DFT results

β-Si3N4(0001) with 6.0 OH and 6.0 NH per nm², reaction C4H12NOSi* + H* → C4H13NOSi at a full inhibitor layer of bis(dimethylamino)dimethylsilane (bound by SiMe2(NMe2)2 + H* → SiC4H12N* + C2H7N; 2.0 per nm²), 1.50 nm² cell by r2SCAN+rVV10 (remark: this method missed its lab check on layers' densities and losses; the product isn't quite the equation's; the slab has a lower form) → reaction energy (to the separated products) 4.50 eV
hydroxylated monoclinic HfO2(-111), with 2.3 terminal OH and 2.3 bridging OH per nm², Si atom (bonded to N and 3 C) of intact adsorbed trimethyl(pyrrolidino)silane, coverage 0.76 per nm² by r2SCAN ΔSCF on r2SCAN+rVV10 geometries (remark: its lab check passed, but had no case like this) → core-level Si 2p3/2 binding energy (from the vacuum level of the adsorbate-free surface, calibrated to one measured line) 105.91 eV
Al (Fm-3m), surface step with line direction [011] on the (100) plane, no reconstruction, monolayer-high, from the (3 -1 1) vicinal surface with 4.3 Å wide terraces by RPBE on rescaled PBEsol geometries (remark: the same calculation in r2SCAN+rVV10 missed its lab check; not converged with the slab's thickness or the k-mesh) → step formation energy per period 93 meV, step formation energy per length 32.5 meV/Å
underdense amorphous InGaZnO₄ of density 5.24 g/cm³, O atom (bonded to 1 In and 2 Ga; 3.34 Å from the defect) at an O vacancy (charge 0; the missing O was bonded to 2 Ga and 1 Zn; nearest metals Zn at 1.5 Å, Ga at 1.5 Å, Ga at 2.6 Å, In at 3.3 Å and In at 3.8 Å) by LAK on r2SCAN geometries (remark: such values missed their lab check; a learned potential made the glass; includes a lasting rearrangement of the glass) → quadrupole coupling C_Q of ¹⁷O 3.53 MHz
methyl-functionalized amorphous SiO₂ (model of SiOCH) with 2.8 Si-CH₃/nm² and 1.4 OH/nm², iodoethane adsorbed, 1.45 nm² surface unit cell by r2SCAN+rVV10 (remark: one patch of a glass that a learned potential made; the slab may have a lower form) → shortest distance from the molecule's I to the surface's H 2.67 Å, net Bader charge of the adsorbed molecule 0.04 e
H-terminated Ge(111) (one H per surface Ge atom), etch step (*Ge)GeF3 + HF(g) → *GeH + GeF4(g) (HF breaking the last Ge-Ge back bond; once the site has reacted with 2 HF), 1.25 nm² supercell by RPBE//r2SCAN+rVV10 (remark: r2SCAN+rVV10 missed its lab check on barriers; a barrierless path may exist; may include the relief of strain in an etched pit; other bonds change too) → reverse barrier (from an intermediate) 0.74 eV
the reaction cyclo[C(CC)CCC(CH2)CHCH]* → cyclo[C(CC)CCC(CH)CHCH]* + H* on Ru(10-15) by RPBE//rev-vdW-DF2 (remark: not checked against measurements) → reaction energy (each species adsorbed separately) 0.41 eV
WSi₂ (I4/mmm), randomly located nitrogen interstitial defects (N_i), defect-to-lattice-site ratio 5.8:100 by PBEsol → typical distance from N to the nearest N 3.70 Å, typical distance from N to the nearest W 2.05 Å, typical distance from N to the nearest Si 1.77 Å, typical distance from W to the nearest W 3.14 Å, typical distance from W to the nearest Si 2.55 Å, typical distance from Si to the nearest Si 2.58 Å
F adatom on fcc Rh(111), one per surface cell, cell cross-section parallel to the surface: 100 Å² by r2SCAN + Boltzmann transport (remark: this method missed its lab check) → diffuseness 1 - p of electron scattering (share of drift momentum lost, 0 if specular) 0.756, added resistivity times thickness per surface of a thick film 3.92 μΩ cm nm, diffuse-scattering cross-section per defect 12.3 Å², rise in resistivity times thickness over the clean surface's, scaled to one defect per nm² 0.64 μΩ cm nm
pair of neutral K and Xe atoms in vacuum, lowest-energy electronic solution found by scalar-relativistic r2SCAN → highest occupied orbital energy (0.6 Å apart) -3.26 eV, highest occupied orbital energy (0.7 Å apart) -3.54 eV, highest occupied orbital energy (0.8 Å apart) -4.74 eV, highest occupied orbital energy (0.9 Å apart) -3.38 eV, highest occupied orbital energy (1 Å apart) -2.30 eV, highest occupied orbital energy (1.1 Å apart) -2.96 eV
the transition state in the aqueous cleavage of the Zn-O bond of Zn(OH)(H2O)2-OZn(OH)(H2O)2 (a cluster model of an oxide of In, Ga, Zn or Sn, such as IGZO or ITO) by water, 3 further explicit waters, in pure water, hydrolysis; at this point: Zn-O breaks by B3LYP-D4/C-PCM → Zn-O distance (bond to the leaving group) 2.733 Å, magnitude of the imaginary frequency 120 cm-1
reaction Al(N(CH3)2)(CH3)* → Al(N(CH3)2)* + CH3* on Mo(110) by optB88-vdW//rev-vdW-DF2 (remark: the same calculation in rev-vdW-DF2 missed its lab check) → activation barrier from the adsorbed reactant 0.59 eV
aqueous conversion of [La(H2O)9]³⁺ (tricapped trigonal prismatic, singlet) to [La(H2O)10]³⁺ (bicapped square antiprismatic, singlet), liquid water as the balancing species by PBE0-D3(BJ)/SMD//B3LYP-D4 with no outer waters (remark: not checked against measurements) → standard Gibbs energy change at 25 °C 30.6 kJ/mol
reaction Mo(CH3C(CH2)(CH3)N)((CH3)3CN)* → Mo((CH3)3CN)* + CH3C(CH2)(CH3)N* on Si-terminated hexagonal MoSi2(10-11) by harmonic transition-state theory on optB88-vdW//rev-vdW-DF2 (remark: the same calculation in rev-vdW-DF2 missed its lab check on barriers; the saddle has no imaginary mode on a rigid slab) → log10 of the forward rate constant in s⁻¹ (200 °C) 0.9, log10 of the forward rate constant in s⁻¹ (300 °C) 3.1, log10 of the forward rate constant in s⁻¹ (400 °C) 4.6, log10 of the backward rate constant in s⁻¹ (300 °C, per site at unit coverages) 3.9
Si(100) 2×1 with both atoms of every dimer bearing one H, and I in place of 3.4 H per nm², surface unit cell of 1.18 nm² by r2SCAN+rVV10 (remark: from a provisional projection) → mean ICOHP of the intact back bonds to Si before the modification (surface Si bonded to 1 I of the added atoms) -5.35 eV, mean ICOHP of the intact back bonds to Si after the modification (surface Si bonded to 1 I of the added atoms) -5.31 eV
pristine GaAs(110), C atom (in C6H18HfN3; bonded to 3 H and N; one of 6 alike) of the adsorbed product of the step Hf(NMe2)4 → Hf(NMe2)3* + NMe2*, θ = 0.74 nm⁻² by r2SCAN ΔSCF on r2SCAN+rVV10 geometries (remark: not checked against measurements; the product may have lower forms) → core-level C 1s binding-energy shift (relative to C bonded to 3 H and N in gaseous Hf(NMe2)4) -0.33 eV, initial-state part of the C 1s shift (relative to C bonded to 3 H and N in gaseous Hf(NMe2)4) 1.38 eV, final-state (screening) part of the C 1s shift (relative to C bonded to 3 H and N in gaseous Hf(NMe2)4) -1.71 eV
SrRuO₃/t-PbTiO₃ (P4mm)/SrRuO₃ (001) junction with RuO₂-terminated electrodes at zero bias (short circuit), 17 cation planes thick, ending in PbO, cubic perovskite SrRuO3 strained to fit the film, abrupt single-domain model, planes counted from the interface that the polarization points away from by r2SCAN+rVV10 (remark: not checked against measurements) → density of states at the Fermi level in cation plane 13 4.7e-05 per eV per cation, density of states at the Fermi level in cation plane 14 0.0014 per eV per cation, density of states at the Fermi level in cation plane 15 0.0029 per eV per cation, density of states at the Fermi level in cation plane 16 0.026 per eV per cation, density of states at the Fermi level in cation plane 17 0.11 per eV per cation
otherwise uncovered silicon (001) surface with 2×1 periodicity, reaction GeH3* → GeH2* + H* (decomposition of an adsorbed fragment; the group's H moves to a surface Si atom that is three or more bonds from its site, and its Ge atom bonds to a surface Si atom that is two bonds from its site) at the two atoms of one dimer (Si-GeH3 and Ge-H), surface cell area 2.36 nm² by r2SCAN+rVV10 (remark: this method missed its lab check on barriers; a bare dimer is flat rather than buckled in some state; a lower path may exist; a spin crossing wasn't calculated; a structure isn't fully relaxed; other bonds change too; the saddle covers only part of the step) → activation barrier 0.73 eV
amorphous Al2O3 with 7.2 OH per nm², reaction C6H15OSi* + H* → C6H16OSi at a full inhibitor layer of butyl(dimethylamino)dimethylsilane (bound by SiMe2(nBu)(NMe2) + H* → SiC6H15* + C2H7N; 2.7 per nm²), 1.11 nm² cell by transition-state theory on ωB97M-V//r2SCAN+rVV10 (remark: r2SCAN+rVV10 missed its lab check on layers' densities and losses; one patch of a glass that a learned potential made; the slab has a lower form) → log10 of the net rate per site in s⁻¹, ignoring competing reactions (150 °C) 1.1, log10 of the net rate per site in s⁻¹, ignoring competing reactions (250 °C) 4.6, log10 of the net rate per site in s⁻¹, ignoring competing reactions (350 °C) 7.0, log10 of the net rate per site in s⁻¹, ignoring competing reactions (450 °C) 8.7
4H-SiC (P63mc), interstitial Co, 4H polytype, charge 0, spin 1/2, about Cs symmetry, nucleus: C with 4 Si at 1.81 to 1.95 Å and 1 Co at 1.98 Å, 1.98 Å from the atom with the most spin by r2SCAN on HSE06 geometries (remark: this charge is never the stable one; in a test radical the isotropic part was over 25% off the all-electron value) → isotropic ¹³C hyperfine coupling a -2.97 MHz, axial ¹³C hyperfine coupling b (A∥ = a + 2b) 3.12 MHz
Cu_2 cluster on the clean m-ZrO₂(-111) surface, lowest total energy among the structures sampled, no cluster-surface reaction by HSE06+D3(BJ)//r2SCAN+rVV10 (remark: the same calculation in r2SCAN+rVV10 missed its lab check) → binding energy per atom against isolated adatoms (positive if bound) 0.81 eV, energy to detach one atom as an isolated adatom 1.61 eV, binding energy per atom against free atoms (positive if bound) 2.08 eV
MnP-type MoAs, r2SCAN-relaxed structure, b < a < c by HSE06 + Boltzmann transport with a constant mean free path (remark: the same calculation in r2SCAN missed its lab check) → ordinary weak-field Hall coefficient at 295 K (negative if electron-like) (field along a) -4.84 ×10⁻¹⁰ m³/C, ordinary weak-field Hall coefficient at 295 K (negative if electron-like) (field along b) -8.53 ×10⁻¹⁰ m³/C, ordinary weak-field Hall coefficient at 295 K (negative if electron-like) (field along c) 1.94 ×10⁻¹⁰ m³/C, ordinary weak-field Hall coefficient at 295 K (negative if electron-like) (averaged over directions) -3.81 ×10⁻¹⁰ m³/C
a-InGaZnO (In:Ga:Zn = 1:1:4), O atom (bonded to 1 Ga and 3 Zn; 3.93 Å from the defect) at interstitial H (charge +1; as a hydroxyl; nearest metals In at 2.5 Å, Zn at 2.5 Å, Zn at 2.5 Å, Zn at 2.7 Å and In at 2.8 Å) by r2SCAN (remark: not checked against measurements; a learned potential made the glass; includes a lasting rearrangement of the glass; without the cell's charged background, about 0.2 eV higher per unit of positive charge; with the core hole its sign may differ) → initial-state O 1s binding-energy shift (relative to its element's mean in the defect-free film) -0.22 eV, initial-state O 1s binding-energy shift (relative to the same atom without the defect) -0.10 eV
an extra Al atom in amorphous Ru50Ta50, relaxed from the largest voids, mean over sites by PBEsol on r2SCAN geometries (remark: the same calculation in r2SCAN missed its lab check; a learned potential made the glass; single hops understate the barrier to diffusion) → barrier of the easiest single hop 1.33 eV
GaN(0001)-2×2, N adatom structure, H-covered, reaction CH3(g) + H* → CH4(g) (abstraction by a radical) at a surface N adatom, surface cell area 1.05 nm² by r2SCAN+rVV10 (remark: an electron probably moves on adsorption; the surface has already gained unpaired spins) → zero-point correction to the activation barrier (from the adsorbed state) -0.15 eV, zero-point correction to the adsorption energy before reaction 0.12 eV
isolated slab with 2 metal-atom layers built from bulk P42/nmc Hf₀.₅Zr₀.₅O₂ in the (001) orientation, 3.6 × 3.6 × 5.2 Å cell setting, Hf/Zr ordered in alternate layers, 2 O removed per 26 Å² of each surface and 2 F added per atom removed by HSE06 on r2SCAN+rVV10 geometries (remark: not checked against measurements; the film left that phase as it relaxed, and what it became depends on the search) → excess energy per surface area (mean of both faces, relative to the crystal and free HF and H2O at 0 K) -1.357 J/m², energy relative to the bulk monoclinic (P21/c) phase and free HF and H2O at 0 K -961.2 meV per cation, magnitude of the difference between its faces' vacuum levels 0.00 eV
a-InGaZnO (In:Ga:Zn = 4:1:1), O atom (bonded to 3 In and 1 Zn; 3.67 Å from the defect) at an O vacancy holding one H (charge +1; as H on metal; the missing O was bonded to 2 In, 1 Ga and 1 Zn; nearest metals In at 2.1 Å, Ga at 2.1 Å, In at 2.2 Å, Zn at 2.4 Å and Zn at 3.4 Å) by r2SCAN (remark: not checked against measurements; a learned potential made the glass; without the cell's charged background, about 0.2 eV higher per unit of positive charge; with the core hole its sign may differ) → initial-state O 1s binding-energy shift (relative to its element's mean in the defect-free film) 0.07 eV, initial-state O 1s binding-energy shift (relative to the same atom without the defect) 0.25 eV
2D GeSe (monolayer, SnS prototype), at +2% strain along the armchair axis with the other axis held, in a form with no polar shift, on the polar form's lattice by HSE06 on r2SCAN+rVV10 geometries (remark: not checked against measurements) → energy relative to the polar form 625.65 meV per 4-atom cell
dissociation of adsorbed CH₂CHCH into CHCHCH* and H* on Si-terminated NiSi₂(111) by RPBE//rev-vdW-DF2 → activation barrier from the adsorbed reactant 1.34 eV
Cu (Fm-3m), cleavage through a sheet of P on Cu sites in the (111) plane, 4.52 P per nm² or 1 per 4 primitive cells of the plane, neutral cell, cut between atomic planes 2.06 Å apart by PBEsol on rescaled r2SCAN geometries (remark: the same calculation in r2SCAN missed its lab check) → change in the relaxed work of separation per P atom (its segregation energy from the crystal to the new surface, negative if it embrittles) -0.84 eV, relative change in the relaxed work of separation (from the pure crystal's) -18.5 %
5-layer stack of WSe2 in AbA CaC AcA CaC AcA stacking, stacking sequence read from the bottom up, capital letters denote anions by HSE06 on r2SCAN+rVV10 geometries (remark: not checked against measurements) → calculated band gap 1.61 eV
a bilayer of H-MoSTe (Te-Mo-S from the bottom) on WSe2 in AbA AcA stacking, sites lettered from the bottom, anions in capitals, strained to a common lattice by HSE06-D3(BJ) on r2SCAN+rVV10 geometries (remark: not checked against measurements; sensitive to the layer spacing, which this method didn't relax) → energy relative to AbA BaB stacking 150.53 meV per unit cell